Relaxed structures from a DFT study of a neutral B atom on Ga's site in clean GaAs(111)A-2×2

They can include metastable forms and reference structures, such as a clean host or a free molecule. Learned potentials proposed many of the starting structures, and made any amorphous part.

A slab (As60BGa56H9), relaxed in r2SCAN+rVV10 with the first 33 atoms held:
126
Lattice="13.834 0 0 6.917 11.9806 0 0 0 27.5" pbc="T T F"
H 11.528 0 6
H 1.153 1.997 6
H 8.07 1.997 6
H 4.611 3.994 6
H 8.07 5.99 6
H 14.987 5.99 6
H 11.528 7.987 6
H 8.07 9.984 6
H 14.987 9.984 6
As 4.611 0 7.53
As 11.528 0 7.53
As 1.153 1.997 7.53
As 8.07 1.997 7.53
As 4.611 3.994 7.53
As 11.528 3.994 7.53
As 8.07 5.99 7.53
As 14.987 5.99 7.53
As 4.611 7.987 7.53
As 11.528 7.987 7.53
As 8.07 9.984 7.53
As 14.987 9.984 7.53
Ga 0 0 8.345
Ga 6.917 0 8.345
Ga 3.458 1.997 8.345
Ga 10.375 1.997 8.345
Ga 6.917 3.994 8.345
Ga 13.834 3.994 8.345
Ga 3.459 5.99 8.345
Ga 10.376 5.99 8.345
Ga 6.917 7.987 8.345
Ga 13.834 7.987 8.345
Ga 10.376 9.984 8.345
Ga 17.293 9.984 8.345
As 0.001 -0.001 10.774
As 3.43 2.042 10.79
As 10.351 1.951 10.791
As 6.916 3.994 10.772
As 13.883 3.994 10.795
As 17.263 5.946 10.79
As 10.352 6.037 10.791
As 6.967 7.991 10.794
As 13.835 7.989 10.774
As 10.352 9.943 10.791
As 17.269 10.024 10.791
As 13.884 11.977 10.794
Ga 2.328 0.001 11.572
Ga 5.749 1.976 11.564
Ga 12.672 2.012 11.572
Ga 9.246 3.993 11.562
Ga 5.749 6.011 11.564
Ga 12.672 5.975 11.572
Ga 16.162 7.986 11.573
Ga 12.669 9.999 11.579
Ga 19.586 9.969 11.58
Ga 2.305 3.993 11.707
Ga 9.225 7.992 11.699
Ga 16.142 11.975 11.699
As 2.31 0.003 14.029
As 5.756 1.993 14.017
As 12.685 1.992 14.029
As 9.226 3.994 14.013
As 5.757 5.995 14.017
As 12.685 5.996 14.029
As 16.144 7.985 14.029
As 12.676 9.975 14.04
As 19.593 9.993 14.04
As 2.309 3.994 14.124
As 9.224 7.997 14.113
As 16.141 11.971 14.113
Ga 8.059 2.003 14.829
Ga 11.535 3.993 14.84
Ga 8.06 5.985 14.829
Ga 11.534 0.009 14.892
Ga 1.151 1.985 14.875
Ga 4.633 3.993 14.866
Ga 14.985 6.003 14.875
Ga 4.613 7.99 14.869
Ga 11.534 7.978 14.892
Ga 8.062 10.004 14.87
Ga 14.978 9.964 14.87
Ga 11.53 11.977 14.87
As 11.508 0.019 17.345
As 1.163 1.998 17.319
As 8.055 1.983 17.261
As 4.625 3.993 17.311
As 11.538 3.994 17.282
As 8.055 6.004 17.261
As 14.998 5.989 17.319
As 4.614 7.993 17.32
As 11.508 7.968 17.345
As 8.066 10.002 17.311
As 14.982 9.965 17.312
As 11.531 11.974 17.32
Ga 13.824 0.015 18.133
Ga 10.332 2.036 18.14
Ga 6.95 3.993 18.061
Ga 10.332 5.949 18.14
Ga 13.824 7.971 18.133
Ga 3.473 2.005 18.177
Ga 13.847 3.993 18.167
Ga 3.473 5.981 18.177
Ga 6.933 8 18.161
Ga 10.363 9.978 18.185
Ga 17.28 9.988 18.184
Ga 13.849 11.967 18.162
As 13.794 0.059 20.628
As 10.076 2.1 20.629
As 7.2 3.996 20.554
B 9.335 3.993 20.577
As 10.076 5.888 20.629
As 13.794 7.933 20.629
As 7.271 8.037 20.639
As 14.187 11.937 20.639
Ga 2.492 0.043 20.729
Ga 5.823 1.862 20.691
Ga 12.511 2.23 20.695
As 3.43 2.269 20.66
As 14.128 3.997 20.653
As 3.43 5.718 20.66
Ga 12.511 5.761 20.695
Ga 5.824 6.129 20.69
Ga 16.326 7.944 20.729
Ga 5.687 9.838 20.709
As 10.229 9.758 20.67
Ga 12.603 10.133 20.709
As 17.147 10.21 20.67

A slab (As60BGa56H9), relaxed in r2SCAN+rVV10 with the first 33 atoms held:
126
Lattice="13.834 0 0 6.917 11.9806 0 0 0 27.5" pbc="T T F"
H 11.528 0 6
H 1.153 1.997 6
H 8.07 1.997 6
H 4.611 3.994 6
H 8.07 5.99 6
H 14.987 5.99 6
H 11.528 7.987 6
H 8.07 9.984 6
H 14.987 9.984 6
As 4.611 0 7.53
As 11.528 0 7.53
As 1.153 1.997 7.53
As 8.07 1.997 7.53
As 4.611 3.994 7.53
As 11.528 3.994 7.53
As 8.07 5.99 7.53
As 14.987 5.99 7.53
As 4.611 7.987 7.53
As 11.528 7.987 7.53
As 8.07 9.984 7.53
As 14.987 9.984 7.53
Ga 0 0 8.345
Ga 6.917 0 8.345
Ga 3.458 1.997 8.345
Ga 10.375 1.997 8.345
Ga 6.917 3.994 8.345
Ga 13.834 3.994 8.345
Ga 3.459 5.99 8.345
Ga 10.376 5.99 8.345
Ga 6.917 7.987 8.345
Ga 13.834 7.987 8.345
Ga 10.376 9.984 8.345
Ga 17.293 9.984 8.345
As 0.004 0.001 10.773
As 3.443 2.041 10.797
As 10.35 1.953 10.787
As 6.914 3.998 10.773
As 13.888 3.996 10.79
As 3.432 5.947 10.791
As 10.35 6.038 10.79
As 6.963 7.996 10.797
As 13.83 7.982 10.778
As 10.35 9.94 10.791
As 17.267 10.023 10.791
As 13.881 11.979 10.791
Ga 2.334 0.001 11.573
Ga 5.765 1.979 11.585
Ga 12.673 2.016 11.557
Ga 9.243 3.996 11.558
Ga 5.751 6.016 11.572
Ga 12.665 5.963 11.582
Ga 16.158 7.984 11.574
Ga 12.669 9.999 11.573
Ga 19.583 9.976 11.586
Ga 2.31 3.992 11.701
Ga 9.219 7.99 11.701
Ga 16.138 11.977 11.686
As 2.316 0.001 14.029
As 5.789 1.997 14.049
As 12.683 1.999 14.006
As 9.223 3.997 14.006
As 5.758 6 14.029
As 12.668 5.969 14.045
As 16.137 7.982 14.031
As 12.677 9.979 14.03
As 19.585 10.006 14.049
As 2.312 3.993 14.116
As 9.219 7.993 14.115
As 16.136 11.976 14.094
Ga 4.623 0.002 14.871
Ga 11.522 0.033 14.878
Ga 1.146 1.985 14.852
Ga 8.101 2.008 14.878
Ga 4.633 3.992 14.865
Ga 11.511 3.964 14.875
Ga 8.062 5.979 14.852
Ga 14.974 5.995 14.866
Ga 11.538 7.978 14.866
Ga 18.442 7.998 14.87
Ga 8.058 10.002 14.865
Ga 14.979 9.972 14.859
As 4.669 0.008 17.321
As 11.4 0.221 17.324
As 1.165 1.993 17.293
As 8.326 1.995 17.323
As 11.405 3.779 17.327
As 4.661 3.984 17.306
As 8.062 5.999 17.292
As 14.955 5.951 17.308
As 11.511 7.939 17.308
As 18.425 8.041 17.321
As 8.038 10.021 17.306
As 14.98 9.971 17.301
B 10.381 2.005 17.994
Ga 13.759 0.048 18.089
Ga 13.775 3.94 18.148
Ga 6.998 3.952 18.089
Ga 10.36 5.911 18.148
Ga 13.825 7.97 18.11
Ga 7.021 0.034 18.165
Ga 3.47 2.002 18.159
Ga 3.454 5.982 18.16
Ga 6.918 7.998 18.16
Ga 10.371 9.975 18.16
Ga 17.272 10.089 18.164
As 10.238 1.767 20.115
Ga 12.577 2.134 20.564
As 3.315 2.24 20.647
As 6.911 3.984 20.592
Ga 9.384 3.974 20.564
As 14.102 3.975 20.642
As 17.143 5.743 20.645
As 10.221 6.213 20.641
As 7.197 7.988 20.649
As 13.824 7.982 20.609
As 10.228 9.735 20.644
As 20.737 11.977 20.592
Ga 5.675 1.828 20.693
Ga 12.583 5.824 20.688
Ga 5.672 6.142 20.692
Ga 16.313 7.989 20.698
Ga 19.494 9.824 20.693
Ga 12.589 10.141 20.697
As 17.138 10.241 20.659
Ga 9.391 11.979 20.692
As 14.131 11.978 20.661

A slab (As60BGa56H9), relaxed in r2SCAN+rVV10 with the first 33 atoms held:
126
Lattice="13.834 0 0 6.917 11.9806 0 0 0 27.5" pbc="T T F"
H 11.528 0 6
H 1.153 1.997 6
H 8.07 1.997 6
H 4.611 3.994 6
H 8.07 5.99 6
H 14.987 5.99 6
H 11.528 7.987 6
H 8.07 9.984 6
H 14.987 9.984 6
As 4.611 0 7.53
As 11.528 0 7.53
As 1.153 1.997 7.53
As 8.07 1.997 7.53
As 4.611 3.994 7.53
As 11.528 3.994 7.53
As 8.07 5.99 7.53
As 14.987 5.99 7.53
As 4.611 7.987 7.53
As 11.528 7.987 7.53
As 8.07 9.984 7.53
As 14.987 9.984 7.53
Ga 0 0 8.345
Ga 6.917 0 8.345
Ga 3.458 1.997 8.345
Ga 10.375 1.997 8.345
Ga 6.917 3.994 8.345
Ga 13.834 3.994 8.345
Ga 3.459 5.99 8.345
Ga 10.376 5.99 8.345
Ga 6.917 7.987 8.345
Ga 13.834 7.987 8.345
Ga 10.376 9.984 8.345
Ga 17.293 9.984 8.345
As 0 0.001 10.772
As 3.43 2.038 10.79
As 10.353 1.952 10.79
As 6.917 3.994 10.769
As 13.895 3.994 10.797
As 17.264 5.949 10.79
As 10.354 6.036 10.79
As 6.967 7.992 10.79
As 13.833 7.988 10.772
As 10.345 9.932 10.797
As 17.262 10.037 10.797
As 13.884 11.977 10.79
Ga 5.752 1.974 11.555
Ga 12.675 2.018 11.57
Ga 9.248 3.994 11.555
Ga 5.751 6.013 11.555
Ga 12.675 5.97 11.571
Ga 16.16 7.992 11.571
Ga 12.666 10 11.57
Ga 19.584 9.968 11.57
Ga 9.243 11.976 11.571
Ga 9.217 0.011 11.717
Ga 2.319 3.993 11.717
Ga 9.217 7.976 11.717
As 5.761 1.991 14.003
As 12.687 1.999 14.025
As 9.229 3.994 14.003
As 5.761 5.996 14.003
As 12.687 5.989 14.026
As 16.137 7.994 14.026
As 12.676 9.979 14.026
As 19.593 9.989 14.026
As 9.22 11.975 14.026
As 9.208 0.025 14.14
As 2.333 3.994 14.14
As 9.209 7.963 14.14
Ga 11.536 0.007 14.865
Ga 1.155 1.987 14.866
Ga 8.042 2.045 14.876
Ga 4.667 3.994 14.875
Ga 11.53 3.993 14.851
Ga 8.042 5.942 14.875
Ga 14.989 6 14.866
Ga 4.611 7.988 14.85
Ga 11.536 7.98 14.866
Ga 8.06 9.987 14.865
Ga 14.977 9.98 14.865
Ga 11.528 11.979 14.851
As 11.499 0.037 17.306
As 1.2 2.004 17.306
As 7.94 2.221 17.322
As 4.872 3.994 17.321
As 11.538 3.993 17.298
As 7.94 5.765 17.321
As 15.034 5.982 17.306
As 11.499 7.95 17.306
As 18.44 7.996 17.298
As 8.053 9.938 17.306
As 14.97 10.029 17.306
As 11.523 11.971 17.298
B 6.917 3.993 17.98
Ga 0 -0.001 18.105
Ga 6.921 0.089 18.143
Ga 3.534 2.043 18.141
Ga 10.297 2.037 18.143
Ga 3.534 5.942 18.142
Ga 10.297 5.948 18.141
Ga 6.921 7.897 18.142
Ga 13.835 7.987 18.105
Ga 13.857 3.993 18.16
Ga 10.364 9.963 18.16
Ga 17.282 10.003 18.158
As 6.914 3.999 20.107
As 7.206 0.024 20.631
As 13.831 0.005 20.603
As 10.21 1.758 20.63
Ga 5.687 1.867 20.59
As 3.33 2.259 20.628
Ga 9.373 3.996 20.589
As 14.107 3.997 20.65
As 3.327 5.731 20.63
Ga 5.684 6.129 20.59
As 10.213 6.233 20.628
As 7.207 7.971 20.63
As 13.831 7.993 20.603
As 10.235 9.749 20.649
As 17.156 10.221 20.647
Ga 2.487 0.015 20.689
Ga 12.574 2.156 20.686
Ga 12.578 5.84 20.691
Ga 16.322 7.976 20.691
Ga 5.683 9.821 20.69
Ga 12.596 10.155 20.686

A slab (As60BGa56H9), relaxed in r2SCAN+rVV10 with the first 33 atoms held:
126
Lattice="13.834 0 0 6.917 11.9806 0 0 0 27.5" pbc="T T F"
H 11.528 0 6
H 1.153 1.997 6
H 8.07 1.997 6
H 4.611 3.994 6
H 8.07 5.99 6
H 14.987 5.99 6
H 11.528 7.987 6
H 8.07 9.984 6
H 14.987 9.984 6
As 4.611 0 7.53
As 11.528 0 7.53
As 1.153 1.997 7.53
As 8.07 1.997 7.53
As 4.611 3.994 7.53
As 11.528 3.994 7.53
As 8.07 5.99 7.53
As 14.987 5.99 7.53
As 4.611 7.987 7.53
As 11.528 7.987 7.53
As 8.07 9.984 7.53
As 14.987 9.984 7.53
Ga 0 0 8.345
Ga 6.917 0 8.345
Ga 3.458 1.997 8.345
Ga 10.375 1.997 8.345
Ga 6.917 3.994 8.345
Ga 13.834 3.994 8.345
Ga 3.459 5.99 8.345
Ga 10.376 5.99 8.345
Ga 6.917 7.987 8.345
Ga 13.834 7.987 8.345
Ga 10.376 9.984 8.345
Ga 17.293 9.984 8.345
As 0.007 0.002 10.769
As 3.474 2.038 10.812
As 10.352 1.95 10.784
As 6.915 3.997 10.768
As 13.891 3.992 10.786
As 10.331 5.997 10.812
As 17.264 5.952 10.787
As 6.964 7.993 10.787
As 13.829 7.982 10.769
As 10.348 9.934 10.786
As 17.252 10.054 10.81
As 13.886 11.978 10.784
Ga 2.338 0.004 11.56
Ga 5.807 1.978 11.618
Ga 12.672 2.016 11.557
Ga 9.218 3.947 11.618
Ga 5.751 6.013 11.557
Ga 12.662 5.964 11.56
Ga 16.16 7.996 11.562
Ga 12.669 10.001 11.557
Ga 19.58 9.971 11.561
Ga 9.201 0.037 11.737
Ga 2.316 3.987 11.689
Ga 9.223 7.975 11.689
As 2.351 0.009 14.011
As 12.689 2 14.007
As 5.758 6.001 14.007
As 12.651 5.956 14.011
As 16.124 8.033 14.012
As 12.675 9.979 14.007
As 19.566 10.02 14.012
As 6.025 1.996 14.098
As 9.093 3.768 14.097
As 2.351 3.986 14.099
As 9.207 7.944 14.099
As 9.092 0.226 14.168
Ga 4.68 0.032 14.836
Ga 11.474 0.048 14.835
Ga 1.16 1.986 14.837
B 8.067 2.002 14.831
Ga 4.695 3.962 14.836
Ga 11.466 3.95 14.836
Ga 8.055 5.903 14.836
Ga 14.981 6.002 14.838
Ga 11.534 7.975 14.838
Ga 18.437 8.001 14.838
Ga 8.063 9.995 14.838
Ga 14.973 10.055 14.835
As 8.068 1.999 16.979
As 4.604 0.003 17.275
As 11.528 -0.001 17.267
As 1.153 1.998 17.277
As 4.605 3.996 17.266
As 11.53 4.001 17.274
As 8.071 5.997 17.266
As 14.986 5.99 17.279
As 11.527 7.988 17.277
As 18.442 7.993 17.287
As 8.07 9.985 17.279
As 14.987 9.983 17.267
Ga 6.942 0.04 18.029
Ga 10.328 1.995 18.029
Ga 6.936 3.961 17.972
Ga 13.833 0.001 18.078
Ga 3.454 2.008 18.132
Ga 13.842 3.992 18.135
Ga 3.454 5.984 18.134
Ga 10.368 6 18.132
Ga 6.924 7.987 18.133
Ga 13.834 7.989 18.078
Ga 10.372 9.976 18.136
Ga 17.284 9.998 18.136
As 7.23 0.031 20.517
As 10.192 1.741 20.517
As 6.926 3.978 20.471
As 13.827 0.001 20.576
Ga 5.68 1.842 20.622
Ga 12.561 2.144 20.62
As 3.321 2.246 20.619
Ga 9.398 3.989 20.623
As 14.101 3.983 20.623
As 3.318 5.738 20.618
Ga 5.682 6.132 20.632
As 10.228 6.234 20.619
As 7.205 7.981 20.618
As 13.836 7.994 20.577
As 10.25 9.747 20.624
Ga 12.614 10.161 20.62
As 17.151 10.228 20.623
Ga 2.483 0.004 20.67
Ga 12.589 5.839 20.67
Ga 16.323 7.983 20.673
Ga 5.677 9.823 20.673

A slab (As60BGa56H9), relaxed in r2SCAN+rVV10 with the first 33 atoms held:
126
Lattice="13.834 0 0 6.917 11.9806 0 0 0 27.5" pbc="T T F"
H 11.528 0 6
H 1.153 1.997 6
H 8.07 1.997 6
H 4.611 3.994 6
H 8.07 5.99 6
H 14.987 5.99 6
H 11.528 7.987 6
H 8.07 9.984 6
H 14.987 9.984 6
As 4.611 0 7.53
As 11.528 0 7.53
As 1.153 1.997 7.53
As 8.07 1.997 7.53
As 4.611 3.994 7.53
As 11.528 3.994 7.53
As 8.07 5.99 7.53
As 14.987 5.99 7.53
As 4.611 7.987 7.53
As 11.528 7.987 7.53
As 8.07 9.984 7.53
As 14.987 9.984 7.53
Ga 0 0 8.345
Ga 6.917 0 8.345
Ga 3.458 1.997 8.345
Ga 10.375 1.997 8.345
Ga 6.917 3.994 8.345
Ga 13.834 3.994 8.345
Ga 3.459 5.99 8.345
Ga 10.376 5.99 8.345
Ga 6.917 7.987 8.345
Ga 13.834 7.987 8.345
Ga 10.376 9.984 8.345
Ga 17.293 9.984 8.345
As 13.817 0.03 10.79
As 3.439 2.041 10.786
As 10.348 1.951 10.785
As 6.951 3.994 10.79
As 13.887 3.994 10.785
As 3.439 5.946 10.786
As 10.349 6.037 10.785
As 6.965 7.993 10.786
As 13.817 7.958 10.79
As 10.346 9.945 10.787
As 17.264 10.023 10.786
As 13.882 11.975 10.787
Ga 2.319 0.005 11.56
Ga 5.762 1.983 11.56
Ga 12.645 2.059 11.611
Ga 9.294 3.993 11.612
Ga 12.646 5.929 11.612
Ga 5.762 6.005 11.56
Ga 16.153 7.982 11.56
Ga 12.67 9.993 11.56
Ga 19.587 9.975 11.56
Ga 2.31 3.993 11.688
Ga 9.221 7.99 11.688
Ga 16.138 11.977 11.688
As 2.277 0.035 14.01
As 5.808 2.004 14.01
As 5.809 5.983 14.01
As 16.111 7.953 14.01
As 12.665 9.942 14.01
As 19.582 10.026 14.01
As 12.551 2.221 14.093
As 2.315 3.994 14.097
As 9.482 3.994 14.093
As 12.551 5.766 14.093
As 9.217 7.997 14.098
As 16.134 11.972 14.097
Ga 4.611 -0.001 14.841
Ga 11.534 0.076 14.836
Ga 8.132 2.04 14.836
Ga 14.918 2.03 14.836
Ga 4.64 3.993 14.839
B 11.529 3.993 14.817
Ga 8.133 5.947 14.836
Ga 14.918 5.958 14.836
Ga 11.534 7.911 14.836
Ga 4.612 7.987 14.841
Ga 8.055 10.009 14.84
Ga 14.973 9.959 14.839
As 11.528 3.993 16.975
As 4.611 0 17.292
As 1.156 1.991 17.266
As 8.063 1.996 17.266
As 4.613 3.993 17.279
As 8.063 5.991 17.266
As 14.991 5.996 17.266
As 4.612 7.987 17.292
As 11.531 7.993 17.267
As 8.069 9.985 17.279
As 14.986 9.983 17.279
As 18.449 11.975 17.267
Ga 10.394 2.028 18.017
Ga 13.798 3.993 18.017
Ga 10.394 5.958 18.016
Ga 0 0.001 18.078
Ga 3.453 2.007 18.138
Ga 6.919 3.993 18.077
Ga 3.453 5.978 18.139
Ga 6.93 7.987 18.139
Ga 13.834 7.985 18.078
Ga 10.369 9.973 18.139
Ga 17.286 9.993 18.138
Ga 13.847 11.979 18.139
As 10.238 1.766 20.502
As 14.102 3.997 20.501
As 10.241 6.223 20.501
As 7.204 0.003 20.626
As 13.831 0.005 20.576
As 3.314 2.247 20.624
Ga 12.59 2.154 20.609
As 6.915 3.998 20.575
Ga 9.398 3.994 20.609
As 17.145 5.743 20.625
Ga 12.592 5.838 20.61
As 7.205 7.99 20.626
As 13.831 7.991 20.576
As 10.228 9.736 20.626
As 17.148 10.233 20.624
Ga 2.484 0.001 20.676
Ga 5.674 1.843 20.675
Ga 5.672 6.15 20.676
Ga 16.317 7.988 20.676
Ga 5.674 9.83 20.676
Ga 12.589 10.143 20.676
